{"compound": "C5GeSi4", "space_group": "Cm", "method": "HSE06", "density of electronic states g(E) within roughly 0.2 eV on either side of the Fermi level [states/eV per atom]": 0.114}
{"compound": "Ti3CN2", "space_group": "P-3m1", "method": "HISS+SOC", "density of electronic states g(E) within roughly 0.2 eV on either side of the Fermi level [states/eV per atom]": 0.301}
{"compound": "GeMg2SiSr2", "space_group": "P4mm", "system": "under uniaxial strain of -2.25% in the [110] direction", "method": "TM", "density of electronic states g(E) within roughly 0.2 eV on either side of the Fermi level [states/eV per atom]": 0.110, "energy difference ΔE with respect to the unstrained lattice [meV per atom]": 3.118, "σ_uniaxial (tensile > 0) [GPa]": -2.044}
{"compound": "W4MoC5", "space_group": "Amm2", "method": "vdW-DF2", "density of electronic states g(E) within roughly 0.2 eV on either side of the Fermi level [states/eV per atom]": 0.170}
{"compound": "MoS6V2", "space_group": "R-3", "system": "+2.4% uniaxial deformation along [11-20], cell otherwise fixed", "method": "HSE06", "density of electronic states g(E) within roughly 0.2 eV on either side of the Fermi level [states/eV per atom]": 0.474}
{"compound": "Au2CuSn", "space_group": "R3m", "system": "-1% equibiaxial strain in (10-10)", "method": "HSE06", "density of electronic states g(E) within roughly 0.2 eV on either side of the Fermi level [states/eV per atom]": 0.267, "average vF [10⁵ m/s]": 11.83, "mean biaxial stress (tension positive) [GPa]": -0.644}
{"compound": "CoRuY2Zn", "space_group": "Imm2", "method": "PBEsol", "density of electronic states g(E) within roughly 0.2 eV on either side of the Fermi level [states/eV per atom]": 0.785, "Hill shear modulus [GPa]": 41.15, "E_VRH [GPa]": 109.5, "Poisson's ratio νH in the Hill approximation": 0.331, "longitudinal sound velocity vl (polycrystalline) [km s⁻¹]": 4.728, "shear sound speed (polycrystalline) [km s⁻¹]": 2.377}
{"compound": "Au3Cu5", "space_group": "Cmmm", "system": "at 12 GPa", "method": "WC", "density of electronic states g(E) within roughly 0.2 eV on either side of the Fermi level [states/eV per atom]": 0.277}